Computed values

When Li2GdScNb20O32 (P1) is calculated with r2SCAN, the Young's modulus is 148 GPa. When Zr10Ni4Pt6In6Sb3Te (P1) is calculated with r2SCAN, the Young's modulus is 149 GPa. When Y8AlSi2O16(AsO4) (P1) is calculated with r2SCAN, the Young's modulus is 142 GPa. When Y7MoSi8O28 (P1) is calculated with r2SCAN, the Young's modulus is 161 GPa. When Na7Fe9O18 (P-1) is calculated with r2SCAN+U+rVV10, the Young's modulus is 140 GPa. We ran r2SCAN on BaSrGeSi3 (Pnma) and found that its Young's modulus is 58 GPa. We ran r2SCAN+U on Tl2Ba5Mn5(SO4)12 (P2) and found that its Young's modulus is 59 GPa. When KCa2La2Fe2TiSbO12 (P-1) is calculated with r2SCAN, the Young's modulus is 120 GPa. We ran r2SCAN+rVV10 on LiZnSnSbO6 (R3) and found that its Young's modulus is 242 GPa. When Pd11Ag24Te (Cm) is calculated with r2SCAN, the Young's modulus is 98 GPa. When PtSb2(PO4)2(P2O7)2 (R-3) is calculated with r2SCAN+rVV10, the Young's modulus is 117 GPa. We ran r2SCAN on Nb6Ni16Ge3As4 (R-3m) and found that its Young's modulus is 212 GPa. We ran r2SCAN on rock-salt MnN (Fm-3m) and found that its Young's modulus is 318 GPa. When La16CuNi7O32 (P-1) is calculated with r2SCAN+U, the Young's modulus is 176 GPa. We ran r2SCAN+rVV10 on Li4Ag5CuCd4In10S24 (P-4) and found that its Young's modulus is 44 GPa. When Sr8Ca8Y7Ru8O45(BO3) (P1) is calculated with r2SCAN, the Young's modulus is 173 GPa. We ran r2SCAN on Sc5Zr7Ni8Cu4Sn12 (Cm) and found that its Young's modulus is 169 GPa. We ran r2SCAN on Th3As5S (C2/m) and found that its Young's modulus is 136 GPa.